DFT results

CdHgAsBr [R3m], uniaxial strain ∥ [0001]: -3.6%; GGA-PBEsol; unit-cell edge length a: 4.495 Å; unit cell dimension c: 20.69 Å; crystal density: 6.437 g/cc; average nearest-neighbour interatomic distance: 2.619 Å; min. Cd–1NN distance: 2.600 Å; maximum distance from Cd to its first-shell neighbors: 2.600 Å
Mn2SeTe [P-6m2], +1.6% biaxial strain in the (0001) plane; GGA-PBE; unit-cell edge length a: 3.983 Å; unit cell dimension c: 6.260 Å; crystal density: 6.109 g/cc; average nearest-neighbour interatomic distance: 2.753 Å; min. Mn–1NN distance: 2.724 Å; maximum distance from Mn to its first-shell neighbors: 2.919 Å
ordered SrHf0.5Zr0.5O3 [P4/mmm], under 5 GPa; GGA-PBEsol; unit-cell edge length a: 4.077 Å; unit cell dimension c: 8.155 Å; crystal density: 6.628 g/cc; average nearest-neighbour interatomic distance: 2.202 Å; min. Hf–1NN distance: 2.026 Å; maximum distance from Hf to its first-shell neighbors: 2.038 Å
CoVS2Br2, two-dimensional (2D) nanosheet; LDA; unit-cell edge length a: 3.343 Å; b-axis lattice constant: 4.421 Å; average nearest-neighbour interatomic distance: 2.303 Å; geometric thickness (center to center of the outermost atoms): 5.666 Å; min. V–1NN distance: 2.338 Å; maximum distance from V to its first-shell neighbors: 2.475 Å
ordered Sn0.5Ge1.5Pb [I-4m2], (001) plane strained biaxially by -0.75%; GGA-PBE; unit-cell edge length a: 4.463 Å; unit cell dimension c: 19.31 Å; crystal density: 6.484 g/cc; average nearest-neighbour interatomic distance: 2.740 Å; min. Pb–1NN distance: 2.770 Å; maximum distance from Pb to its first-shell neighbors: 2.774 Å
Fe3CoB4 [Pm], uniaxial strain ∥ [010]: -1.5%; GGA-PBE; unit-cell edge length a: 3.984 Å; b-axis lattice constant: 2.926 Å; unit cell dimension c: 5.409 Å; crystal density: 7.103 g/cc; average nearest-neighbour interatomic distance: 1.953 Å; min. Co–1NN distance: 2.091 Å
RuCo2NiSi8 [P4/mmm], under 8 GPa; GGA-PBEsol; unit-cell edge length a: 5.297 Å; unit cell dimension c: 5.415 Å; crystal density: 5.489 g/cc; average nearest-neighbour interatomic distance: 2.289 Å; min. Co–1NN distance: 2.278 Å; maximum distance from Co to its first-shell neighbors: 2.278 Å
ordered MnS0.5Te0.5 [P-6m2]; GGA-PBE; unit-cell edge length a: 3.772 Å; unit cell dimension c: 6.359 Å; crystal density: 5.712 g/cc; average nearest-neighbour interatomic distance: 2.641 Å; min. Te–1NN distance: 2.821 Å; maximum distance from Te to its first-shell neighbors: 2.821 Å
zinc-blende mercuric selenide [F-43m], (111) plane strained biaxially by -2.4%; r²SCAN; unit-cell edge length a: 6.133 Å; crystal density: 8.060 g/cc; average nearest-neighbour interatomic distance: 2.650 Å; min. Hg–1NN distance: 2.650 Å; maximum distance from Hg to its first-shell neighbors: 2.660 Å; out-of-plane strain normal to (111): 2.292 %; vs observed: unstrained HgSe (sphalerite, F-43m): density 8.25 g/cm³; unstrained HgSe (zincblende, F-43m): a = 6.08 Å
NbWMo2S8 [Pmm2], uniaxial strain ∥ [010]: -2%; rev-vdW-DF2; unit-cell edge length a: 3.214 Å; b-axis lattice constant: 11.93 Å; unit cell dimension c: 5.569 Å; crystal density: 5.639 g/cc; average nearest-neighbour interatomic distance: 2.417 Å; min. Nb–1NN distance: 2.442 Å
2H-zinc(II) sulfide, uniaxial strain ∥ [0001]: +0.5%; GGA-PBE; unit-cell edge length a: 3.842 Å; unit cell dimension c: 6.339 Å; crystal density: 3.994 g/cc; average nearest-neighbour interatomic distance: 2.359 Å; min. Zn–1NN distance: 2.359 Å; maximum distance from Zn to its first-shell neighbors: 2.368 Å; vs observed: unstrained ZnS (wurtzite 2H, P63mc): density 4.09 g/cm³ (X-ray density); unstrained ZnS (wurtzite, P63mc): a = 3.819, c = 6.246 Å
TiCoGa5 [P4/mmm], uniaxial strain ∥ [001]: -1%; GGA-PBE; unit-cell edge length a: 4.092 Å; unit cell dimension c: 6.439 Å; crystal density: 7.014 g/cc; average nearest-neighbour interatomic distance: 2.535 Å; min. Ga–1NN distance: 2.430 Å; maximum distance from Ga to its first-shell neighbors: 2.893 Å